a 5-layer stack of BN in Ab Ca Bc Ca Ab stacking (sites lettered from the bottom, anions in capitals) was studied in rev-vdW-DF2 (remark: not checked against measurements), where its VBM relative to the vacuum level above equals -5.813 eV and its vacuum-aligned CBM (top-side vacuum reference) equals -1.622 eV. MoS₂ (5 ML, AbA BcB AbA BaB AcA stacking) (sites lettered from the bottom, anions in capitals) was studied in optB86b-vdW (remark: not checked against measurements), where its VBM relative to the vacuum level above equals -5.543 eV and its vacuum-aligned CBM (top-side vacuum reference) equals -4.571 eV. few-layer WS₂ (N = 3) in the AbA CaC AbA configuration (sites lettered from the bottom, anions in capitals) was studied in r²SCAN+rVV10 (remark: not checked against measurements), where its E_v(Γ) vs. top-surface vacuum level equals -5.429 eV, its layer 1 character of the valence-band maximum (bottom layer = 1) equals 22 %, its layer 2 character of the valence-band maximum (bottom layer = 1) equals 55 %, its layer 3 character of the valence-band maximum (bottom layer = 1) equals 22 %, its conduction band minimum at K relative to the top vacuum level equals -4.046 eV and its proportion of the conduction-band-edge state localised in layer 1 from the bottom equals 0.00 %.